DFT results

amorphous-phase In$_2$O$_3$, O atom (bonded to 3 In; 3.70 Å from the defect) at interstitial H (charge -1; as a hydroxyl; nearest metals In at 2.5 Å, In at 2.7 Å, In at 2.9 Å, In at 2.9 Å and In at 3.1 Å) by HSE06 on r2SCAN geometries (remark: such values missed their lab check; a learned potential made the glass; the structure isn't a minimum in HSE06; it may ionize in a larger cell; metals trap two of the electrons, and in HSE06 such forms are almost never as stable as charge +1) => quadrupole coupling C_Q of ¹⁷O 5.47 MHz
In-Ga-O in the amorphous phase (In:Ga at. ratio 1:5), O atom (bonded to 3 Ga; 2.88 Å from the defect) at an O vacancy holding two H (charge +2; as one H on metal and a hydroxyl; the missing O was bonded to 3 Ga; nearest metals Ga at 1.8 Å, Ga at 2.1 Å, Ga at 2.1 Å, Ga at 3.1 Å and Ga at 3.6 Å) by DFT-r2SCAN (remark: such values missed their lab check; a learned potential made the glass) => quadrupole coupling C_Q of ¹⁷O 5.44 MHz, field-gradient asymmetry η 0.18
MgO, Ga$_\text{Mg}$-V$_\text{Mg}$ associate, ground-state configuration in each charge state by DFT-HSE06 (remark: the supercell may bias an open shell's anisotropy; not checked against measurements) => transition level above the valence band top at a hydrostatic volume change of -1.5% (+1/0) 0.398 eV, transition level above the valence band top at a hydrostatic volume change of +1.5% (+1/0) 0.426 eV, transition level above the valence band top at -2% biaxial strain in the (001) plane in the most favourable orientation (+1/0) 0.321 eV, transition level above the valence band top at +2% biaxial strain in the (001) plane in the most favourable orientation (+1/0) 0.404 eV, transition level above the valence band top at -1% strain under uniaxial stress along [110] in the most favourable orientation (+1/0) 0.360 eV, transition level above the valence band top at +1% strain under uniaxial stress along [110] in the most favourable orientation (+1/0) 0.379 eV
AlN(0001) with its top Al layer fully capped by NH$_2$ and NH$_3$ in a 3:1 ratio, O atom (in CO2; bonded to C; accepting an H bond from N) of reacted CO2 (turned into CH2NO2 (with NH2 from the slab, on Al)), adsorbed at a surface density of 1.00 × 10¹⁴ per cm² by PBEsol ΔSCF on r2SCAN+rVV10 geometries (remark: its lab check passed, but had no case like this; the slab has an unscreened polarization field; the slab's own field lowers the top's lines by roughly 0.55 eV against the substrate's; other products may be lower) => core-level O 1s binding energy (from the vacuum level of the adsorbate-free surface, calibrated to one measured line) 535.51 eV
solid Hf(C5H9N2)4 (C5H9N2 has SMILES CC(=N)C=C(C)[NH-]), molecular crystal, space group P21/c, Z = 8 in the primitive cell, hypothetical structure based on the Zr analogue by rev-vdW-DF2 (remark: this method missed its lab check on differences between like compounds; this functional's sublimation energies depend on the pseudopotentials) => static sublimation energy (no vibrations) 168.4 kJ/mol, sublimation enthalpy at 298 K (estimated as the static energy minus 2RT) 163.4 kJ/mol, energy to separate the crystal into unrelaxed molecules 178.7 kJ/mol, energy change of a free molecule on relaxing from its shape in the crystal -10.3 kJ/mol
adsorbate-free Si(111) (2×2) surface with adatoms and rest atoms, C atom (in C2H6Al; bonded to 3 H and Al; one of 2 alike) of reacted AlMe3 (split into C2H6Al (on Si) and CH3 (on Si)), adsorbed at a surface density of 0.65 × 10¹⁴ per cm² by PBEsol ΔSCF on r2SCAN+rVV10 geometries (remark: not checked against measurements; the real surface's full reconstruction is left out; other products may be lower) => core-level C 1s binding-energy shift (relative to C bonded to 3 H and Al in gaseous AlMe3) -1.88 eV
monoclinic (P21/c) ZrO2 with N on 3.12% of the anion sites and Cl on 3.12% of the anion sites, stress-free, Zr32O60N2Cl2 cell by DFT-HSE06 (remark: not checked against measurements) => calculated band gap (counting any defect levels) 5.02 eV
amorphous Ga-Zn oxide (Ga:Zn = 5:1), Ga atom (bonded to 5 O; 2.95 Å from the defect) at interstitial H (charge -1; as H on metal; nearest metals Ga at 1.6 Å, Zn at 2.2 Å, Zn at 2.8 Å, Ga at 2.9 Å and Ga at 3.0 Å) by HSE06 on r2SCAN geometries (remark: such values missed their lab check; a learned potential made the glass; usually not the lowest form at this charge; the sign means little, as η is near 1) => quadrupole coupling C_Q of ⁷¹Ga -7.4 MHz
reaction Ni(iPr-amd)* → Ni* + iPr-amd* on Al-terminated NiAl(100), iPr-amd: N,N'-diisopropylacetamidinate by harmonic transition-state theory on RPBE//rev-vdW-DF2 (remark: no saddle was found on the path) => log10 of the forward rate constant in s⁻¹ (200 °C) 6.2, log10 of the forward rate constant in s⁻¹ (300 °C) 7.6, log10 of the forward rate constant in s⁻¹ (400 °C) 8.6, log10 of the backward rate constant in s⁻¹ (300 °C, per site at unit coverages) -0.7
SiH$_2$Cl–Cl bond-breaking step SiH$_2$Cl$_2$* → SiH$_2$Cl* + Cl* on Si-terminated TaSi$_2$(10$\bar{1}$2) with 3.9 N(CH$_3$)$_2$ nm⁻² preadsorbed, in-plane cell area 1.53 nm² by RPBE//rev-vdW-DF2 (remark: not checked against measurements; an adsorbed state may be short-lived; it may split as it lands; the layer rearranges into a higher form than its reference, and a lower one may exist) => reaction energy (each species adsorbed separately) 0.64 eV
wurtzite Al$_{0.75}$Sc$_{0.25}$N with substitutional Ca (4.17% of cations) and substitutional O (4.17% of anions), zero stress, single Al$_{34}$Sc$_{12}$Ca$_2$N$_{46}$O$_2$ SQS, homogeneous polarization switching via the nonpolar h-BN-like phase by r2SCAN+rVV10 (remark: not checked against measurements) => switching barrier 126.1 meV per formula unit, energy of the reversed state relative to the start, with the dopants left in place 12.7 meV per formula unit, spontaneous polarization (half the charge switched along c) 111.0 μC/cm²
layered hexagonal (held flat) ZnO with Cd on 25% of the cation sites, clamped to the wurtzite phase's (0001) plane at 0% biaxial strain, one quasi-random Zn36Cd12O48 cell by r2SCAN+rVV10 (remark: the same calculation in HSE06 missed its lab check) => calculated band gap (counting any defect levels) 1.16 eV